1. tetragonal NiCuIn₄ (#97): MACE-MPA-0 (machine-learned potential) elastic stiffness c44 18.90 GPa
2. rhombohedral AgYS₂ (#166): PET-MAD-S 1.6 (machine-learned potential) elastic stiffness c44 8.35 GPa, polycrystalline Poisson's ratio ν (Hill average) 0.388
3. rhombohedral ZnSiO₃ (#155): MACE-MPA-0 (machine-learned potential) elastic stiffness c44 78.93 GPa
4. rhombohedral Ga₃In₂PAs₄ (#160): PET-OMat-S (machine-learned potential) elastic stiffness c44 28.32 GPa
5. NaCl-type SnAs: LDA elastic stiffness c44 30.07 GPa
6. rhombohedral Zr₂Ti₂CN₃ (#166): MACE-MPA-0 (machine-learned potential) elastic stiffness c44 165.3 GPa, polycrystalline Poisson's ratio ν (Hill average) 0.254, v_L (polycrystal) 8.596 km/s, aggregate shear-wave velocity V_S 4.940 km/s, Θ_D (elastic) 733.1 K
7. CuPt-ordered InGaAs₂ (#160): PBEsol elastic stiffness c44 28.72 GPa, polycrystalline Poisson's ratio ν (Hill average) 0.276, Vickers hardness H_V from an empirical formula 4.810 GPa, v_L (polycrystal) 4.346 km/s, aggregate shear-wave velocity V_S 2.417 km/s, Θ_D (elastic) 272.4 K
8. rhombohedral B₄NP₃ (#160): GFN1-xTB (tight binding) elastic stiffness c44 132.7 GPa